First-principles data

Compound & Space group & Functional & Remark & Result \\
\hline
BiSbV2O8 & P422 & PBEsol & doubtful & mean electronic dielectric constant ε$_{∞}$ 11.18; polarization-averaged long-wavelength refractive index 3.344 \\
AlAs$_{3}$Ga$_{5}$P$_{3}$ & Cm, No. 8 & PBEsol & doubtful & mean electronic dielectric constant ε$_{∞}$ 11.39; polarization-averaged long-wavelength refractive index 3.375 \\
BiO$_{4}$Sb & Cmmm, No. 65 & PBE & doubtful & mean electronic dielectric constant ε$_{∞}$ 6.430; polarization-averaged long-wavelength refractive index 2.536 \\
monoclinic wolframite NbO$_{4}$Sc & - & PBE & - & mean electronic dielectric constant ε$_{∞}$ 5.413; polarization-averaged long-wavelength refractive index 2.326 \\
Cs$_{6}$F$_{2}$STe & Fm$\bar{3}$m, No. 225 & r²SCAN+D4 & - & mean electronic dielectric constant ε$_{∞}$ 3.565 \\
AgAuBi$_{2}$K$_{4}$ & C2/m, No. 12 & PBE & doubtful & mean electronic dielectric constant ε$_{∞}$ 8.984; polarization-averaged long-wavelength refractive index 2.997 \\
SnPb3I8 & P-3m1 & PBE+D3(BJ) & - & mean electronic dielectric constant ε$_{∞}$ 6.454; polarization-averaged long-wavelength refractive index 2.541 \\
Sr4SeS3 & Pm-3m & LDA & - & mean electronic dielectric constant ε$_{∞}$ 5.154; polarization-averaged long-wavelength refractive index 2.270; linear birefringence (e-ray index minus o-ray index) 0.000 \\